Simulation summary

crystal; space group; method; interband ε2 (0.5 eV); interband ε2 (0.75 eV); interband ε2 (1 eV); interband ε2 (1.25 eV); interband ε2 (1.5 eV); interband ε2 (2 eV)
Ti₂PdAu; P4/mmm; r2SCAN; 64; 34; 32; 26; 20; 14